First-principles data

FePtO4 (space group P2_1/m) by r2SCAN => volumetric mass density 8.32 g cm⁻³, cohesive energy per atom 4.57 eV/atom
Sr4Be3Si3F2 (space group R3m) by r2SCAN => bulk modulus B0 62 GPa
NaScO2 (space group Fd-3m) by PBEsol, quasi-harmonic to first order => mean linear thermal expansivity at room temperature calculated with the PBEsol functional 13.5 ppm/°C, mean linear CTE (300–1000 K, PBEsol) 15.3 ppm/°C, average Grüneisen parameter at room temperature (PBEsol) 1.63, PBEsol thermal pressure coefficient at room temperature 4.76 MPa/K
NaMgSc3F12 (space group P3) by r2SCAN => ΔEf -3.96 eV/atom
monoclinic YNiO3 perovskite, transition: Curie by PBE linear response => θCW (linear response) -208 K
Ba2Bi3F13 (space group I4mm) by HSE06 => calculated Eg 6.05 eV
Th2ZrPt3Sn3 (space group P3m1) by r2SCAN => volumetric mass density 11.20 g cm⁻³, cohesive energy per atom 6.08 eV/atom
In4VF7 (space group Cm) by r2SCAN+U (remark: the magnetic order is undecided) => maximum local magnetic moment 1.49 μB, saturation magnetic polarisation Js 0.10 T, ferromagnetic stabilization energy relative to the lowest competing magnetic order 0.0 meV per magnetic atom
KMnCl3 (space group Imma) by r2SCAN+U+rVV10 => volume per atom 24.6 Å³/atom
CsCl-type RbH by r2SCAN => ΔEf -0.22 eV/atom; vs experimental value: RbH (Fm-3m): formation enthalpy = -54.4 kJ/mol (298 K)
Ta3VC4 (space group Pm-3m), no spin by r2SCAN => volumetric mass density 12.48 g cm⁻³, cohesive energy per atom 8.00 eV/atom, density of states at the Fermi level 0.43 per eV per atom
(CH3OF)(HCl) (space group P2_1) by r2SCAN+D4 => ΔEf -0.81 eV/atom
K2NaSbS3 (space group Cc) by r2SCAN => volumetric mass density 2.68 g cm⁻³, energy relative to competing phases 33 meV/atom, cohesive energy per atom 3.12 eV/atom
FeO(SO4) (space group P4/n) by r2SCAN+U => volume per atom 10.7 Å³/atom
Ta2Si (space group I4/mcm), spin-restricted by PBE => volumetric mass density 13.29 g cm⁻³, cohesive energy per atom 7.50 eV/atom, density of states at the Fermi level 0.52 per eV per atom; vs experimental value: Ta2Si (C16, I4/mcm): density = 13.5 g/cm³ (calculated from lattice constants)
Li2CoSiO4 (space group Pm) by r2SCAN+U => ΔEf -2.43 eV/atom